First-principles data

Formula; System; Functional; Remark; Result
freestanding (011)-oriented monoclinic ZrO2 (P21/c) thin film with a thickness of 8 cation layers; each face with 3 extra O in peroxide form per 38 Å² surface cell; r²SCAN on r²SCAN+rVV10 geometries; not checked against measurements; "surface energy per unit area (mean of both faces, relative to the crystal and free O2 at 0 K) 2.22 J m⁻²; E − E_ref (ref.: bulk monoclinic P21/c with isolated O2 at 0 K) 657.0 meV per cation; energy change on O2 uptake by the bare film to form peroxide, per oxygen atom added (negative if favored) 0.498 eV; abs(E_vac(top face) − E_vac(bottom face)) 0.01 eV"
free-standing (010) slab of polar orthorhombic (Pca21) HfO2 with 6 cation layers; top and bottom surfaces each losing 1 O per 26 Å² cell and gaining 2 F per O lost, polar direction c; r²SCAN on r²SCAN+rVV10 geometries; not checked against measurements; "surface energy per unit area (mean of both faces, relative to the crystal and free HF and H2O at 0 K) 0.42 J m⁻²; relative energy (references: monoclinic P21/c bulk, free HF and free H2O, 0 K) 177.5 meV per cation; energy of the uncleaved crystal above the bulk monoclinic phase (space group P21/c) 61.7 meV per cation; total-energy change per oxygen atom of the bare film replaced by 2 F, with uptake of HF and release of H2O (exothermic if negative) -2.723 eV; abs(E_vac(top face) − E_vac(bottom face)) 0.01 eV"